Task: estimate the r2SCAN and r2SCAN+rVV10 result for monoclinic Sr6TeSe2S3 (C2/m).
Answer: optical permittivity ε_opt 4.67, ε0 − ε∞ 5.91, n 2.16, birefringence magnitude 0.010, sub-gap reflectivity R 0.135 and electronic polarisability 47.0 Å³ per formula unit

Task: estimate the r2SCAN and r2SCAN+rVV10 result for rhombohedral silver bismuth zirconium selenide (Ag3Bi3ZrSe8) (R-3m) (remark: has imaginary modes).
Answer: optical permittivity ε_opt 16.5, n 4.06, birefringence magnitude 0.809, sub-gap reflectivity R 0.366, electronic polarisability 76.5 Å³ per formula unit and maximum polar LO phonon wavenumber 194 cm^-1

Task: estimate the r2SCAN and r2SCAN+rVV10 result for rhombohedral Y2CBr2 (R-3m).
Answer: optical permittivity ε_opt 6.72, ε0 − ε∞ 17.8, n 2.59, birefringence magnitude 0.671, sub-gap reflectivity R 0.197 and electronic polarisability 18.5 Å³ per formula unit

Q: What does r2SCAN meta-GGA give for rhombohedral magnesium palladium oxide (MgPdO3) (R3c)?
A: The optical permittivity ε_opt is 10.7, the ε0 − ε∞ is 3.79, the n is 3.28, the birefringence magnitude is 0.201, the sub-gap reflectivity R is 0.283 and the electronic polarisability is 9.44 Å³ per formula unit.